In2SnBi2 (C2/m) / DFT-PBEsol (remark: doubtful) / formation enthalpy: 0.01 eV/atom